CsAlO2 in I41/amd, Si substituting for Al, under -1% of biaxial strain in the (001) plane, 1 in 8
functional: PET-OMat-S (machine-learned potential)
substitution energy E_sub: 0.81 eV

β-gallium(II) sulfide, substitutional lead on the gallium site, under +1% of biaxial strain in the (0001) plane, 1 in 16
functional: PBE+D3
remark: doubtful: it includes the strain energy of another functional's geometry
substitution energy E_sub: 2.20 eV